Simulation summary

TaCu3Zn2 [P4/mmm, #123]; r2SCAN; reflectance at 450 nm 35 %; reflectance at 550 nm 54 %; reflectance at 633 nm 76 %; reflectance at 650 nm 78 %
VMn4Ga3 [P4/mmm, #123]; r2SCAN; reflectance at 450 nm 49 %; reflectance at 550 nm 50 %; reflectance at 633 nm 55 %; reflectance at 650 nm 56 %
Sc5SiSe4 [I4/m, #87]; r2SCAN; reflectance at 450 nm 32 %; reflectance at 550 nm 32 %; reflectance at 633 nm 26 %; reflectance at 650 nm 25 %
CuAu7Ga2Sb2 [I4/mmm, #139]; r2SCAN; reflectance at 450 nm 68 %; reflectance at 550 nm 78 %; reflectance at 633 nm 80 %; reflectance at 650 nm 79 %
TiCu2Zn3 [P4/mmm]; r2SCAN; reflectance at 450 nm 45 %; reflectance at 550 nm 51 %; reflectance at 633 nm 58 %; reflectance at 650 nm 59 %
TiNi5Ga2 [I4/mmm]; r2SCAN; reflectance at 450 nm 60 %; reflectance at 550 nm 61 %; reflectance at 633 nm 63 %; reflectance at 650 nm 63 %
Pt3ZnSi5 [C2/c]; r2SCAN; reflectance at 450 nm 35 %; reflectance at 550 nm 41 %; reflectance at 633 nm 51 %; reflectance at 650 nm 53 %
HfCoZn [Cmcm, #63]; r2SCAN; reflectance at 450 nm 52 %; reflectance at 550 nm 56 %; reflectance at 633 nm 54 %; reflectance at 650 nm 53 %
SrIr2Sb2 [P2_1/m, #11]; r2SCAN; reflectance at 450 nm 42 %; reflectance at 550 nm 50 %; reflectance at 633 nm 56 %; reflectance at 650 nm 57 %
SrMnRuGe2 [I-4m2]; r2SCAN; reflectance at 450 nm 45 %; reflectance at 550 nm 46 %; reflectance at 633 nm 46 %; reflectance at 650 nm 45 %
ScNi2Al5 [Immm]; r2SCAN; reflectance at 450 nm 56 %; reflectance at 550 nm 62 %; reflectance at 633 nm 61 %; reflectance at 650 nm 61 %
CoPd2Ag [P4/mmm]; r2SCAN; reflectance at 450 nm 61 %; reflectance at 550 nm 67 %; reflectance at 633 nm 71 %; reflectance at 650 nm 71 %
ScPtGaAl [Cmc2_1, #36]; r2SCAN; reflectance at 450 nm 48 %; reflectance at 550 nm 53 %; reflectance at 633 nm 57 %; reflectance at 650 nm 57 %
Ba2La2Sb2O [I4/mmm]; r²SCAN+rVV10; reflectance at 450 nm 34 %; reflectance at 550 nm 35 %; reflectance at 633 nm 27 %; reflectance at 650 nm 26 %
Mn [I-43m, #217]; r2SCAN; reflectance at 450 nm 46 %; reflectance at 550 nm 49 %; reflectance at 633 nm 53 %; reflectance at 650 nm 53 %
Sc4ZrCu [P4/mmm, #123]; r2SCAN; reflectance at 450 nm 45 %; reflectance at 550 nm 48 %; reflectance at 633 nm 57 %; reflectance at 650 nm 57 %
Sr2SnBi4 [I4/mmm, #139]; r²SCAN+rVV10; reflectance at 450 nm 65 %; reflectance at 550 nm 76 %; reflectance at 633 nm 79 %; reflectance at 650 nm 79 %
Zr5BiAs2 [I4/mcm, #140]; r2SCAN; reflectance at 450 nm 42 %; reflectance at 550 nm 45 %; reflectance at 633 nm 52 %; reflectance at 650 nm 53 %
CuP [Cmcm, #63]; r2SCAN; reflectance at 450 nm 39 %; reflectance at 550 nm 36 %; reflectance at 633 nm 33 %; reflectance at 650 nm 33 %
MnAl2AsO8 [Cmmm, #65]; r²SCAN+U; reflectance at 450 nm 19 %; reflectance at 550 nm 15 %; reflectance at 633 nm 12 %; reflectance at 650 nm 12 %
ScHfZn [I4mm, #107]; r2SCAN; reflectance at 450 nm 49 %; reflectance at 550 nm 50 %; reflectance at 633 nm 52 %; reflectance at 650 nm 52 %
Lu5Tl3 [P6_3/mcm, #193]; r2SCAN; reflectance at 450 nm 46 %; reflectance at 550 nm 57 %; reflectance at 633 nm 52 %; reflectance at 650 nm 52 %
BaZnSb2 [Pnma, #62]; r²SCAN+rVV10; reflectance at 450 nm 46 %; reflectance at 550 nm 38 %; reflectance at 633 nm 42 %; reflectance at 650 nm 43 %
Mg3Cu2Ga4 [C2/m, #12]; r2SCAN; reflectance at 450 nm 71 %; reflectance at 550 nm 68 %; reflectance at 633 nm 64 %; reflectance at 650 nm 64 %
YSc2Cu2Ga2 [R-3m]; r2SCAN; reflectance at 450 nm 41 %; reflectance at 550 nm 52 %; reflectance at 633 nm 51 %; reflectance at 650 nm 52 %
CoFeS4 [P2/m, #10]; r2SCAN; reflectance at 450 nm 43 %; reflectance at 550 nm 40 %; reflectance at 633 nm 38 %; reflectance at 650 nm 38 %
Ta3WB4 [Amm2, #38]; r2SCAN; reflectance at 450 nm 46 %; reflectance at 550 nm 55 %; reflectance at 633 nm 57 %; reflectance at 650 nm 57 %
CuGeAs2 [I-42d]; r2SCAN; reflectance at 450 nm 34 %; reflectance at 550 nm 29 %; reflectance at 633 nm 28 %; reflectance at 650 nm 28 %
TaW3Mo8 [Cmmm, #65]; r2SCAN; reflectance at 450 nm 59 %; reflectance at 550 nm 57 %; reflectance at 633 nm 60 %; reflectance at 650 nm 60 %
PdIn6Ge2 [P-62m, #189]; r2SCAN; reflectance at 450 nm 78 %; reflectance at 550 nm 78 %; reflectance at 633 nm 77 %; reflectance at 650 nm 77 %
CaMgIn2 [Pnma, #62]; r2SCAN; reflectance at 450 nm 69 %; reflectance at 550 nm 70 %; reflectance at 633 nm 69 %; reflectance at 650 nm 69 %
LiNdGe2 [Pnma, #62]; r2SCAN; reflectance at 450 nm 46 %; reflectance at 550 nm 45 %; reflectance at 633 nm 45 %; reflectance at 650 nm 45 %